First-principles data

Crystal, Space group, System, Method, Remark, Result
monoclinic gallium(III) oxide, -, "(In_{Ga} + Gaᵢ) complex, in its lowest form at each charge", hybrid DFT (HSE06), not checked against measurements, "Ω_rel for q = +1 with EF at the valence-band maximum 29.4 Å³; relaxation volume in charge state +1 with the Fermi level at the conduction band minimum 36.8 Å³; ∂E^f/∂ε_biax, (001) plane, tensile ε > 0, q = +1, EF = VBM -392 meV/%; rate of change of formation energy with axial tensile strain, stress applied along [100] only, charge +1, electron chemical potential at the valence band maximum -127 meV/%"
zinc-blende InP, F-43m, "Tc on In's site, in its lowest form at each charge", DFT (r2SCAN), -, "Ω_rel for q = +2 with EF at the valence-band maximum -7.7 Å³; relaxation volume in charge state +2 with the Fermi level at the conduction band minimum 19.7 Å³; ∂E^f/∂ε_biax, (001) plane, tensile ε > 0, q = +2, EF = VBM 30 meV/%; rate of change of formation energy with axial tensile strain, stress applied along [110] only, charge +2, electron chemical potential at the valence band maximum 15 meV/%"